Computed values

With DD-PBE0 on HSE06 geometries, we obtain for a vanadium substitutional on silicon next to a sulfur substitutional on carbon in 4H-SiC (4H polytype, charge +1, spin 1, on the quasi-cubic site of C and the quasi-cubic site of Si, about C3v symmetry, nucleus: C with 4 Si at 1.93 to 1.95 Å and 1 V at 2.48 Å, 2.48 Å from the atom with the most spin) an isotropic ¹³C hyperfine coupling a of -2.85 MHz, an axial ¹³C hyperfine coupling b (A∥ = a + 2b) of 0.21 MHz and a net spin on the atom (in its Voronoi cell) of 0.018 electrons.
With PBEsol on HSE06 geometries, we obtain for a Rh_C center in C (space group No. 227) (charge 0, spin 1/2, about C3v symmetry, nucleus: C with 4 C at 1.52 to 1.54 Å, 3.65 Å from the atom with the most spin, mean of 3 alike) an isotropic ¹³C hyperfine coupling a of 8.00 MHz, an axial ¹³C hyperfine coupling b (A∥ = a + 2b) of 1.11 MHz and a net spin on the atom (in its Voronoi cell) of 0.008 electrons.